{"formula": "Ru4Ir", "sg": "R-3m, rhombohedral", "xc": "HSE06 hybrid DFT", "electronic DOS in a window of about ±0.4 eV centered on the Fermi energy [states/eV per atom]": 0.787}